Simulation summary

* Ti₃Pd₄Sn (Pmma): r2SCAN meta-GGA per-atom electron population of the occupied Ti(3d) states 2.8, occupied Ti 3d band center relative to the Fermi level -1.95 eV, per-atom electron population of the occupied Pd(4d) states 9.3, occupied Pd 4d band center relative to the Fermi level -3.88 eV, per-atom electron population of the occupied Sn(5s) states 1.3, occupied Sn 5s band center relative to the Fermi level -8.51 eV